{"formula": "TiN (100), bare", "case": "reaction [C8H17O3P]H* + MoO2Cl2 → [C8H17O3P]MoOCl2(OH)* at a full inhibitor layer of octylphosphonic acid (bound by OctPO3H2 → PC8H18O3* + ½ H2; 5.0 per nm²), surface cell area 1.78 nm², p = 10 Pa", "xc": "transition-state theory on optB88-vdW//r2SCAN+rVV10", "remark": "not checked against measurements; from a constrained structure, not a true saddle; the top may be a constrained point on the way into the layer; the top may be too high; with estimated vibrations", "Arrhenius E_a of the reaction from the adsorbed state at 400 °C [eV]": 0.52, "base-10 logarithm of the unimolecular rate constant from the adsorbed state in s⁻¹ at 400 °C": 8.1, "log10 of the rate constant of the reverse reaction in s⁻¹ at 400 °C": 2.5, "log10 of the forward rate per site in s⁻¹ at 400 °C, ignoring the reverse reaction": -1.5}